Computed values

| formula | space group | case | measured | functional | remark | result |
|---|---|---|---|---|---|---|
| Be1 Ge2 Mg1 P4 | I$\bar{4}$ | -3.6% (001) biaxial strain, out-of-plane dimension fixed | - | r2SCANh | - | calculated minimum direct band gap 1.993 eV; elastic strain energy 31.55 meV per atom; ⟨σ$_{∥}$⟩ (tension positive) -7.721 GPa |
| Hf1 La2 N2 O4 Zr1 | C2 | - | - | DFT (PBEsol) | - | static k value 47 |
| lanthanum niobate | I4$_{1}$/a | - | LaNbO4 (fergusonite, C2/c): refractive index 2.187 (single crystal, greatest principal value) | DFT (r2SCAN) | - | lowest optical phonon frequency at Γ (imaginary shown as negative) 87.72 cm-1; ⟨ε$_{∞}$⟩ 4.328; directionally averaged long-wavelength refractive index 2.080; Δn (n$_{e}$ − n$_{o}$) -0.049 |
| LaY3O6 | Cm | - | - | DFT (PBEsol) | - | cell volume per atom 14 Å3/atom |
| As1 In3 S3 | Cm | uniaxial strain ε = +1.5% along [001] | - | MACE-MPA-0+D3(BJ) (machine-learned potential) | - | cell volume per atom 28 Å3/atom |
| antimony(III) telluride | P2$_{1}$/m | - | Sb2Te3 (rhombohedral, R-3m): formation enthalpy -56.5 kJ/mol (298 K) | DFT-LDA | - | ΔH$_{f}$ -0.1 eV per atom |
| Al1 Ga4 P4 Sb1 | Imm2 | - | - | DFT-LDA | doubtful | effective mass of electrons 0.18 mₑ |
| Br4 Cs1 Li2 Rb1 | Amm2 | - | - | WC | - | calculated energy band gap 4.3 eV |
| Al1 Ga4 In1 Ni6 | I4/mmm | - | - | PET-OMat-S (machine-learned potential) | - | ΔH$_{f}$ -0.3 eV per atom |
| Ag2 Pd3 Pt1 S6 | P$\bar{3}$m1 | - | - | DFT (PBEsol) | without LO-TO splitting | ω$_{max}$(Γ) 349 cm-1 |
| chalcopyrite copper aluminum ditelluride | - | - | - | PET-OMAD-S (machine-learned potential) | - | ΔH$_{f}$ -0.3 eV per atom |
| Br6 Mg1 Rb1 Sc1 | P312 | - | - | MACE-MPA-0 (machine-learned potential) | - | cell volume per atom 37 Å3/atom |
| Ag4 Sc1 Ti1 | P4/mmm | - | - | rVV10 | - | net magnetic moment μ 0.1 μB per atom |
| Fe1 Ge1 K2 Te4 | I$\bar{4}$2m | uniaxial strain ε = +1% along [001] | - | DFT (PBEsol) | - | net magnetic moment μ 0.5 μB per atom |
| tellurium dioxide | Pmc2$_{1}$ | - | TeO2 (P41212): formation enthalpy -321 kJ/mol (298 K) | rVV10 | - | ΔH$_{f}$ -1.1 eV per atom |
| Al1 As3 N1 Sb3 | Cm | (001) biaxial strain, ε = +3% | - | DFT (r2SCAN) | doubtful: it relaxed to a cell whose proportions differ from the given one's by over 8% | elastic strain energy 8.254 meV per atom; ⟨σ$_{∥}$⟩ (tension positive) 1.552 GPa |
| In1 Lu2 N5 Sc2 | R3m | - | - | DFT (PBEsol) | without LO-TO splitting | ω$_{max}$(Γ) 606 cm-1 |
| Sr2Sn | Fm-3m | - | - | DFT (PBEsol) | - | compression modulus 27 GPa |
| Cd4ZnSeTe4 | I-4m2 | -1.5% biaxial strain in the (001) plane | - | DFT-LDA | - | elastic strain energy 2.072 meV per atom; ⟨σ$_{∥}$⟩ (tension positive) -0.726 GPa |
| η-AuSn4 | Ccce | +1.6% biaxial strain in the (001) plane, other dimensions held | - | DFT-LDA | - | N(E) within ~0.2 eV of E$_{F}$ 0.485 states/eV per atom |
| Er1 K1 Po2 | P6$_{3}$/mmc | - | - | hybrid DFT (HSE06) | - | net magnetic moment μ 0.8 μB per atom |
| Ni1 S3 Si1 | C2/m | - | - | EV93 | - | calculated minimum direct band gap 0.881 eV |
| chalcopyrite silver thiogallate | - | (110) biaxial strain, ε = -3% | - | hybrid DFT (HSE06) | - | lowest optical phonon frequency at Γ (imaginary shown as negative) 31.90 cm-1 |
| Ba5 S1 Se1 Te3 | Cm | under +1.8% shear between [001] and [010] | - | DFT (r2SCAN) | - | elastic strain energy 1.089 meV per atom; shear stress component 0.482 GPa |